Compound & Space group & Case & Method & Remark & Result \\
\hline
beta-gallium oxide & C2/m & molybdenum substituting for gallium, in its lowest form at each charge & DD-r2SCAN & not checked against measurements & ΔV$_{rel}$ (q = +2, E$_F$ = E$_V$) 4.4 Å³; relaxation volume for q = +2, E$_F$ at the CBM 18.7 Å³ \\
4H-SiC & P63mc & F on C's site next to interstitial O, in its lowest form at each charge & DD-r2SCAN & not checked against measurements & ΔV$_{rel}$ (q = +1, E$_F$ = E$_V$) 9.4 Å³; relaxation volume for q = +1, E$_F$ at the CBM 9.9 Å³; slope of defect formation energy vs. (001) biaxial tensile strain, charge state +1, Fermi level at VBM -268 meV/%; strain sensitivity of the defect formation energy under [100] uniaxial tensile stress, signed minimum over orientations (q = +1, Fermi level at VBM) -158 meV/%; max. dE_f/dε over orientations (uniaxial stress ∥ [100], tensile ε > 0, q = +1, E$_F$ = E$_{VBM}$) -5 meV/% \\
Co & Fm-3m & vacancy of Co, in the lowest form on its migration path & DFT-PBEsol & the same calculation in RPBE missed its lab check & relaxation volume -3.4 Å³ \\
InGaZnO4 & P2/m & Al on Zn's site next to Li on Zn's site, with its cations ordered, in its lowest form at each charge & DFT-HSE06 & not checked against measurements & ΔV$_{rel}$ (q = +1, E$_F$ = E$_V$) -4.1 Å³; relaxation volume for q = +1, E$_F$ at the CBM -0.4 Å³ \\
alpha-quartz SiO2 & P3221 & Mg on Si's site, in its lowest form at each charge & DFT-HSE06 & not checked against measurements & ΔV$_{rel}$ (q = -2, E$_F$ = E$_V$) 15.4 Å³; relaxation volume for q = -2, E$_F$ at the CBM -18.2 Å³; slope of defect formation energy vs. (001) biaxial tensile strain, charge state -2, Fermi level at VBM -72 meV/%; strain sensitivity of the defect formation energy under [100] uniaxial tensile stress, signed minimum over orientations (q = -2, Fermi level at VBM) -52 meV/%; max. dE_f/dε over orientations (uniaxial stress ∥ [100], tensile ε > 0, q = -2, E$_F$ = E$_{VBM}$) 0 meV/% \\
Ge (germanium) & - & copper interstitial defect, in its lowest form at each charge & DFT-r2SCAN & - & ΔV$_{rel}$ (q = +1, E$_F$ = E$_V$) 9.4 Å³; relaxation volume for q = +1, E$_F$ at the CBM 16.9 Å³; slope of defect formation energy vs. (001) biaxial tensile strain, charge state +1, Fermi level at VBM -55 meV/%; slope of defect formation energy vs. tensile strain, uniaxial stress along [110], charge +1, Fermi level at the valence band edge -27 meV/% \\
MgO (magnesium oxide) & - & oxygen-site vacancy, in its lowest form at each charge & DFT-r2SCAN & not checked against measurements & ΔV$_{rel}$ (q = +2, E$_F$ = E$_V$) 6.5 Å³; relaxation volume for q = +2, E$_F$ at the CBM 26.1 Å³; slope of defect formation energy vs. (001) biaxial tensile strain, charge state +2, Fermi level at VBM -93 meV/%; slope of defect formation energy vs. tensile strain, uniaxial stress along [110], charge +2, Fermi level at the valence band edge -44 meV/% \\
wurtzite GaN & P63mc & interstitial Ga, in its lowest form at each charge & DFT-r2SCAN & not checked against measurements & ΔV$_{rel}$ (q = +1, E$_F$ = E$_V$) 20.2 Å³; relaxation volume for q = +1, E$_F$ at the CBM 25.9 Å³; slope of defect formation energy vs. (001) biaxial tensile strain, charge state +1, Fermi level at VBM -198 meV/%; strain sensitivity of the defect formation energy under [100] uniaxial tensile stress, signed minimum over orientations (q = +1, Fermi level at VBM) -111 meV/%; max. dE_f/dε over orientations (uniaxial stress ∥ [100], tensile ε > 0, q = +1, E$_F$ = E$_{VBM}$) -45 meV/% \\
alpha-molybdenum disilicide & I4/mmm & silicon-site vacancy & DFT-r2SCAN & not checked against measurements & relaxation volume -3.2 Å³; biaxial strain coefficient of the formation energy, (001) plane, tensile strain positive 257 meV/%; slope of defect formation energy vs. axial tensile strain, uniaxial stress in the [100] direction 98 meV/% \\
Si (silicon) & - & arsenic interstitial defect, in its lowest form at each charge & DD-r2SCAN & - & ΔV$_{rel}$ (q = +1, E$_F$ = E$_V$) 23.4 Å³; relaxation volume for q = +1, E$_F$ at the CBM 20.6 Å³; minimum dE_f/dε over defect orientations for biaxial tensile strain in the (001) plane, q = +1, E$_F$ at the VBM -244 meV/%; largest (most positive) strain derivative of the formation energy among defect orientations, (001) biaxial tension, charge state +1, Fermi level at the valence band maximum -59 meV/%; strain sensitivity of the defect formation energy under [110] uniaxial tensile stress, signed minimum over orientations (q = +1, Fermi level at VBM) -124 meV/%; max. dE_f/dε over orientations (uniaxial stress ∥ [110], tensile ε > 0, q = +1, E$_F$ = E$_{VBM}$) -24 meV/% \\
Ta & Im-3m & Ge on Ta's site & DFT-PBEsol & this method missed its lab check & relaxation volume -2.7 Å³; biaxial strain coefficient of the formation energy, (110) plane, tensile strain positive 33 meV/%; slope of defect formation energy vs. axial tensile strain, uniaxial stress in the [100] direction 9 meV/% \\
C (carbon) & Fd$\bar{3}$m & hydrogen interstitial defect, in the lowest form on its migration path & DFT-r2SCAN & this method missed its lab check & ΔV$_{rel}$ (q = +1, E$_F$ = E$_V$) 4.1 Å³; relaxation volume for q = +1, E$_F$ at the CBM 4.9 Å³ \\
o-hafnium oxide & Pca2$_1$ & helium interstitial defect, in the lowest form on its migration path & DFT-r2SCAN & a rival form or path lies close; not checked against measurements & relaxation volume in charge state 0 4.4 Å³ \\
Al$_8$Mo$_3$ & C2/m & molybdenum-site vacancy, the 2a Mo site, cell with β = 101° & DFT-r2SCAN & - & relaxation volume in a 220-site supercell -1.6 Å³; distance from the vacancy to the nearest Al atom 2.49 Å \\
rutile tin dioxide & P4$_2$/mnm & tin-site vacancy next to a hydrogen interstitial defect, in its lowest form at each charge & DFT-r2SCAN & not checked against measurements & ΔV$_{rel}$ (q = -3, E$_F$ = E$_V$) 7.6 Å³; relaxation volume for q = -3, E$_F$ at the CBM -18.1 Å³; slope of defect formation energy vs. (001) biaxial tensile strain, charge state -3, Fermi level at VBM -171 meV/%; slope of defect formation energy vs. tensile strain, uniaxial stress along [100], charge -3, Fermi level at the valence band edge -34 meV/% \\
wurtzite beryllium oxide & P6$_3$mc & oxygen divacancy, in its lowest form at each charge & DD-r2SCAN & not checked against measurements & ΔV$_{rel}$ (q = +1, E$_F$ = E$_V$) -0.2 Å³; relaxation volume for q = +1, E$_F$ at the CBM 8.0 Å³; slope of defect formation energy vs. (001) biaxial tensile strain, charge state +1, Fermi level at VBM 60 meV/%; strain sensitivity of the defect formation energy under [100] uniaxial tensile stress, signed minimum over orientations (q = +1, Fermi level at VBM) 16 meV/%; max. dE_f/dε over orientations (uniaxial stress ∥ [100], tensile ε > 0, q = +1, E$_F$ = E$_{VBM}$) 26 meV/% \\
HfSi2 & Cmcm & off-center O on Si's site, the 4c Si site whose nearest neighbor is Si at 2.39 Å & DFT-r2SCAN & - & relaxation volume in a 216-site supercell 1.7 Å³; minimum interatomic distance between the defect atom and Si 1.74 Å; displacement of the O defect atom from its site center 0.90 Å; QTAIM charge of the O defect atom -1.53 e \\
ZnO (zinc oxide) & - & oxygen–zinc divacancy, in its lowest form at each charge & HSEsol & not checked against measurements & ΔV$_{rel}$ (q = +2, E$_F$ = E$_V$) 14.1 Å³; relaxation volume for q = +2, E$_F$ at the CBM 18.8 Å³; slope of defect formation energy vs. (001) biaxial tensile strain, charge state +2, Fermi level at VBM -197 meV/%; strain sensitivity of the defect formation energy under [100] uniaxial tensile stress, signed minimum over orientations (q = +2, Fermi level at VBM) -57 meV/%; max. dE_f/dε over orientations (uniaxial stress ∥ [100], tensile ε > 0, q = +2, E$_F$ = E$_{VBM}$) -49 meV/% \\
TaC (tantalum carbide) & Fm$\bar{3}$m & B bound to the Ta vacancy, B next to 3 C & DFT-r2SCAN & rough, from a coarse k-mesh & relaxation volume -2.0 Å³ \\
CuAu-I ordered InGaAs$_2$ & - & arsenic-site vacancy, an ordered alloy, in its lowest form at each charge & DD-r2SCAN & not checked against measurements & ΔV$_{rel}$ (q = +1, E$_F$ = E$_V$) -8.6 Å³; relaxation volume for q = +1, E$_F$ at the CBM 7.3 Å³; slope of defect formation energy vs. (001) biaxial tensile strain, charge state +1, Fermi level at VBM 31 meV/%; minimum strain derivative of the defect formation energy over orientations, uniaxial tension along [100] of the tetragonal cell, charge state +1, Fermi level at the VBM -57 meV/%; max. dE_f/dε over orientations (uniaxial stress ∥ [100], tetragonal cell, tensile ε > 0, q = +1, E$_F$ = E$_{VBM}$) 88 meV/% \\
AlN (aluminum nitride) & - & boron substituting for aluminum next to a native nitrogen interstitial, in its lowest form at each charge & DFT-HSE06 & not checked against measurements & relaxation volume in charge state 0 0.1 Å³; dE_f/dε for biaxial strain in the (001) plane, tension positive, q = 0 -61 meV/%; rate of change of the formation energy with uniaxial-stress tensile strain along [100], q = 0, lowest value over orientations -71 meV/%; dE_f/dε for uniaxial stress ∥ [100] (ε > 0 in tension, q = 0, max. over orientations) 77 meV/% \\
Mo$_3$Al & Pm$\bar{3}$n & hydrogen diffusing interstitially, at the highest saddle for diffusion in three dimensions, H next to 1 Al and 3 Mo & DFT-r2SCAN & rough, from a coarse k-mesh & relaxation volume 3.0 Å³ \\
Ag (silver) & - & molybdenum on a lattice site & RPBE & the same calculation in PBEsol missed its lab check & relaxation volume -0.4 Å³; biaxial strain coefficient of the formation energy, (111) plane, tensile strain positive 2 meV/%; slope of defect formation energy vs. axial tensile strain, uniaxial stress in the [100] direction 0 meV/% \\
Rh & Fm-3m & Se on Rh's site & DFT-r2SCAN & - & relaxation volume in a 216-site supercell 2.8 Å³; minimum interatomic distance between the defect atom and Rh 2.71 Å; QTAIM charge of the Se defect atom -0.11 e \\